Computed values

RPBE//rev-vdW-DF2 gives COOH adsorbed on Ru(0001) precovered with 11.8 O per nm² (1.02 nm² cell) (remark: the same calculation in rev-vdW-DF2 missed its lab check on clean surfaces) a formation energy (gas-phase references: H2O, CH4, H2) of 2.86 eV and a shift in adsorption energy vs. the clean surface (positive if weaker) of 0.98 eV.
optB88-vdW//rev-vdW-DF2 gives CCOH adsorbed on Ir(211) (remark: the same calculation in rev-vdW-DF2 missed its lab check) a formation energy (gas-phase references: CH4, H2O, H2) of 2.12 eV.